First-principles data

formula, space group, method, formation energy referenced to the Fm-3m phases of AgF and NaF [meV atom⁻¹]
NaAgF2, P4/mmm, DFT (PBEsol), 18.36